At the rVV10 level, La2H2ClI3 [P3m1] shows a harmonic mean of the directional hole effective masses of 3.445 m_0, a Voigt–Reuss–Hill shear modulus of 15.72 GPa, a Hill Young's modulus E$_H$ of 39.46 GPa, an elastic stiffness coefficient c$_{11}$ of 74.32 GPa and an elastic stiffness coefficient c$_{12}$ of 20.13 GPa.
At the PBEsol+SOC level, TiAuGa [F$\bar{4}$3m] shows a harmonic mean of the directional hole effective masses of 0.979 m_0.
At the DFT-PBEsol level, ordered CuAlS$_{0.5}$Te$_{1.5}$ [C2] shows a harmonic mean of the directional hole effective masses of 0.287 m_0, a Voigt–Reuss–Hill shear modulus of 27.35 GPa, a Hill Young's modulus E$_H$ of 71.84 GPa, an isotropic Poisson ratio (VRH) of 0.313, a longitudinal acoustic velocity (polycrystalline average) of 4.455 km/s and a polycrystalline transverse sound velocity of 2.322 km/s.
At the DFT (LDA) level, Ag2SnGeBr6 [R3] (remark: doubtful) shows a harmonic mean of the directional hole effective masses of 1.434 m_0.
At the TASK level, Mg2PbSnSe4 [P2/m] shows a harmonic mean of the directional hole effective masses of 0.299 m_0.
At the DFT (LDA) level, ordered CaSi$_{0.5}$Ge$_{0.5}$O$_3$ [Pmc2$_1$] shows a harmonic mean of the directional hole effective masses of 5.811 m_0.
According to DFT-PBEsol, Ba$_4$BiAs$_3$O$_{10}$ [P1] has a harmonic mean of the directional hole effective masses of 2.556 m_0, a Voigt–Reuss–Hill shear modulus of 20.41 GPa, a Hill Young's modulus E$_H$ of 53.55 GPa, an isotropic Poisson ratio (VRH) of 0.312, a longitudinal acoustic velocity (polycrystalline average) of 3.489 km/s and a polycrystalline transverse sound velocity of 1.825 km/s.
At the MN15-L level, Ca$_4$Nb$_2$O$_9$ [P6$_3$/m] shows a harmonic mean of the directional hole effective masses of 2.256 m_0.
According to LMBJ, NaInCl$_4$ [I$\bar{4}$] (remark: doubtful) has a harmonic mean of the directional hole effective masses of 4.259 m_0.
At the WC level, CsNaHgSe2 [I-4m2] shows a harmonic mean of the directional hole effective masses of 0.238 m_0, a Voigt–Reuss–Hill shear modulus of 12.06 GPa, a Hill Young's modulus E$_H$ of 30.46 GPa, an elastic stiffness coefficient c$_{11}$ of 47.40 GPa and an elastic stiffness coefficient c$_{12}$ of 11.70 GPa.
At the DFT-r2SCAN level, Ag3SeO4F [P-43m] shows a harmonic mean of the directional hole effective masses of 1.683 m_0.
According to WC, antiperovskite Mg$_3$NBi has a harmonic mean of the directional hole effective masses of 0.116 m_0.
At the DFT-r2SCAN level, ordered Rb$_{0.5}$K$_{0.5}$TlBr$_2$ [P2/m] (remark: doubtful) shows a harmonic mean of the directional hole effective masses of 1.226 m_0.
According to DFT-PBEsol, ScAl$_2$N$_3$ [I$\bar{4}$m2] (remark: doubtful) has a harmonic mean of the directional hole effective masses of 1.764 m_0.
According to DFT-PBEsol, Ga$_6$P$_3$SbAs$_2$ [Cm] (remark: doubtful: the gap is so narrow that the bands may be inverted) has a harmonic mean of the directional hole effective masses of 0.132 m_0.
According to DFT-PBEsol, RbAuS2 [Pmmm] has a harmonic mean of the directional hole effective masses of 0.764 m_0, a Voigt–Reuss–Hill shear modulus of 10.69 GPa, a Hill Young's modulus E$_H$ of 28.35 GPa, an isotropic Poisson ratio (VRH) of 0.326 and a longitudinal acoustic velocity (polycrystalline average) of 2.817 km/s.
According to DFT-r2SCAN, SnAg2STeSe [Cc] (remark: doubtful: the gap is so narrow that the bands may be inverted) has a harmonic mean of the directional hole effective masses of 1.058 m_0.
At the revTPSS level, ordered Sr$_{0.5}$Ca$_{0.5}$MoO$_4$ [I$\bar{4}$] shows a harmonic mean of the directional hole effective masses of 2.309 m_0.
According to DFT-PBEsol, PdSnF$_6$ [R$\bar{3}$m] has a harmonic mean of the directional hole effective masses of 1.787 m_0.
At the r2SCAN+SOC level, K2HfF4BrCl [Cm] (remark: doubtful) shows a harmonic mean of the directional hole effective masses of 5.516 m_0.
At the DFT-PBEsol level, TiBaN2 [I-42d, tetragonal] shows a harmonic mean of the directional hole effective masses of 0.684 m_0, a Voigt–Reuss–Hill shear modulus of 34.06 GPa, a Hill Young's modulus E$_H$ of 91.95 GPa, an elastic stiffness coefficient c$_{11}$ of 200.9 GPa and an elastic stiffness coefficient c$_{12}$ of 73.33 GPa.
At the DFT (LDA) level, Mg2ZrTiO6 [C2/m] shows a harmonic mean of the directional hole effective masses of 1.055 m_0.
At the DFT (LDA) level, Ca$_2$MgS$_3$ [P$\bar{3}$m1] shows a harmonic mean of the directional hole effective masses of 0.485 m_0.
According to rVV10, HfZrPtS$_6$ [Cm] has a harmonic mean of the directional hole effective masses of 0.932 m_0.